Simulation summary

We ran r2SCAN meta-GGA on a Mg_In-Si_In pair in bixbyite In2O3 (charge 0, C1 symmetry, local vibrational mode: the 4th highest of 6 found about its light atoms, mainly a stretch of O-Si) (remark: the structure may be metastable in r2SCAN; further local modes may be missing) and found that its fraction of the mode's kinetic energy on one O atom 1.70 Å from the defect Si atom is 0.42, its kinetic energy distribution (KED) fraction for the Si atom in the defect is 0.20, its fraction of the mode's kinetic energy on one O atom 1.67 Å from the defect Si atom is 0.14, its squared amplitude of the normalized mass-weighted eigenvector on an O atom close to the defect is 0.09 and its fraction of the mode's kinetic energy on one O atom 1.69 Å from the defect Si atom is 0.04.
We ran r2SCAN meta-GGA on N on S's site in 2H-WS2 (P63/mmc) (2H polytype, at the measured lattice, charge 0, C3v symmetry, local vibrational mode: the 3rd highest of 3, mostly of atoms other than the defect's N, in a phonon gap) and found that its largest single-atom fractional contribution to the mode kinetic energy among the 3 W neighbors 2.01 Å away from the N of the defect is 0.28, its fraction of the mode's kinetic energy on a W atom 2.01 Å from the defect's N atom (2nd largest fraction among 3 such atoms) is 0.27 and its 3rd highest kinetic energy distribution (KED) fraction among the 3 tungsten atoms 2.01 Å from the defect's nitrogen is 0.23.
We ran r2SCAN meta-GGA on Al on Ge's site next to interstitial H in α-quartz GeO2 (P3121) (charge 0, C1 symmetry, local vibrational mode: the highest of 6, mainly a stretch of O-H) and found that its kinetic energy distribution (KED) fraction for the H atom in the defect is 0.94, its fraction of the mode's kinetic energy on one O atom 0.98 Å from the defect H atom is 0.06 and its inclination to the c axis of the motion of the hydrogen atom in the defect is 81 deg.
We ran r2SCAN meta-GGA on an Ag_Zn-H_i pair in sphalerite (SZn) (charge 0, C3v symmetry, local vibrational mode: the 3rd highest of 4, mostly of atoms other than the defect's H, 2-fold degenerate, in a phonon gap) and found that its fraction of the mode's kinetic energy on one S atom 1.37 Å from the defect H atom is 0.64, its fraction of the mode's kinetic energy on a nearby Zn atom (largest contribution among 3 such atoms) is 0.06, its mode kinetic energy fraction on the 2nd-largest contributor of 3 nearby Zn atoms is 0.06, its modal KE fraction (nearby Zn, 3rd highest value of 3) is 0.06 and its kinetic energy distribution (KED) fraction for the H atom in the defect is 0.05.
We ran r2SCAN meta-GGA on a Ti_Hf-H_i pair in polar orthorhombic HfO2 (Pca21) (charge -2, C1 symmetry, local vibrational mode: the highest of 3) and found that its kinetic energy distribution (KED) fraction for the H atom in the defect is 0.98.
We ran r2SCAN meta-GGA on a N_O-P_Si pair in O4SiZr (I41/amd) (charge 0, Cs symmetry, local vibrational mode: the highest of 2, mainly a stretch of P-N) and found that its kinetic energy distribution (KED) fraction for the N atom in the defect is 0.65, its kinetic energy distribution (KED) fraction for the P atom in the defect is 0.22 and its inclination to the c axis of the motion of the nitrogen atom in the defect is 55 deg.
We ran r2SCAN meta-GGA on a H_i center in cubic AsB (charge -1, C3v symmetry, local vibrational mode: the 2nd highest of 4, a bend or wag of H across its bond to B, 2-fold degenerate) and found that its kinetic energy distribution (KED) fraction for the H atom in the defect is 0.98.
We ran r2SCAN meta-GGA on a Fe_Ga-P_N pair in wurtzite GaN (charge 0, C3v symmetry, local vibrational mode: the 2nd highest of 2, mainly a stretch of Fe-P, in a phonon gap) and found that its kinetic energy distribution (KED) fraction for the P atom in the defect is 0.72, its kinetic energy distribution (KED) fraction for one iron atom 2.22 Å from the defect's phosphorus is 0.15, its largest single-atom fractional contribution to the mode kinetic energy among the 3 Ga neighbors 2.21 Å away from the P of the defect is 0.03, its fraction of the mode's kinetic energy on a Ga atom 2.21 Å from the defect's P atom (2nd largest fraction among 3 such atoms) is 0.03, its 3rd highest kinetic energy distribution (KED) fraction among the 3 gallium atoms 2.21 Å from the defect's phosphorus is 0.02 and its inclination to the c axis of the motion of the phosphorus atom in the defect is 2 deg.